| formula | space group | system | method | enthalpy of formation [eV atom⁻¹] | measured |
|---|---|---|---|---|---|
| orthorhombic Mn3Zn | Cmcm, orthorhombic | - | r2SCAN | -0.1 | - |
| cubic BeMo2O4 | Fd-3m, cubic | - | r²SCAN+U | -2.0 | - |
| orthorhombic AlInO4Sn | Pnma, orthorhombic | - | r²SCAN+rVV10 | -2.1 | - |
| Y3AlSb4 | Pmm2 | no spin | r²SCAN+rVV10 | -1.0 | - |
| monoclinic GaGe | C2/m, monoclinic | no spin | r²SCAN+rVV10 | 0.1 | - |
| orthorhombic Al2Co3Fe3Ta3Zn | Imm2, orthorhombic | - | r2SCAN | -0.3 | - |
| BaCoGaN2 | P1 | - | r2SCAN | -0.5 | - |
| trigonal F23H9K3O3SrV3 | P3, trigonal | - | HSE06 | -2.5 | - |
| tetragonal CaSiZr | P4/nmm, tetragonal | - | r2SCAN | -0.5 | - |
| rhombohedral Hg2Na2Te3 | R-3m, rhombohedral | - | optB86b-vdW | -0.4 | - |
| cubic F6KScTl2 | Fm-3m, cubic | - | r2SCAN | -3.1 | - |
| trigonal Sb2Se7Si | P31m, trigonal | - | r²SCAN+rVV10 | -0.2 | - |
| monoclinic Mo2O7Si | P2, monoclinic | - | r²SCAN+rVV10 | -2.4 | - |
| monoclinic Se5Sr3Zr | P21/c, monoclinic | - | r2SCAN | -2.1 | - |
| GaAlS3 | C2/m | no spin | r²SCAN+rVV10 | -1.0 | - |
| rhombohedral Ge5Te3 | R-3m, rhombohedral | - | r²SCAN+rVV10 | 0.0 | - |
| trigonal NiPd2 | P-3m1, trigonal | - | r2SCAN | 0.0 | - |
| orthorhombic CoFe6Ni16O40Si7 | Imm2, orthorhombic | - | r2SCAN | -1.8 | - |
| hexagonal BiRh3S6 | P63/m, hexagonal | - | r²SCAN+rVV10 | -0.4 | - |
| monoclinic CrGe2TiVZr | P21/m, monoclinic | - | r2SCAN | -0.6 | - |
| KBa2Nb2MoO9 | Cmcm | - | r2SCAN | -2.9 | - |
| monoclinic CuSi3 | C2/m, monoclinic | - | r2SCAN | 0.0 | - |
| cubic ScZn11 | Pm-3m, cubic | - | r2SCAN | -0.2 | - |
| tetragonal As3CuKMn3 | P4mm, tetragonal | - | r2SCAN | -0.4 | - |
| monoclinic LAO | P21/m, monoclinic | - | r2SCAN | -3.5 | La2Al2O6 (R-3c): formation enthalpy = -3588 kJ/mol (298 K) |
| trigonal lanthanum niobate | P3121, trigonal | - | r2SCAN | -3.2 | - |
| B27-titanium monoboride | - | - | r2SCAN | -0.9 | formation enthalpy = -158.8 kJ/mol (literature value) |
| cubic SiTiV2 | F-43m, cubic | - | r2SCAN | -0.4 | - |
| rhombohedral Cu2O6OsSb | R-3, rhombohedral | - | r²SCAN+U | -1.1 | - |
| monoclinic Ge3LaSc2 | P21/c, monoclinic | - | r2SCAN | -0.8 | - |
| monoclinic Co4Fe8O30P3V3 | C2, monoclinic | - | r²SCAN+U | -2.0 | - |
| cubic Al9Ga6RuSc16 | Fm-3m, cubic | - | r2SCAN | -0.5 | - |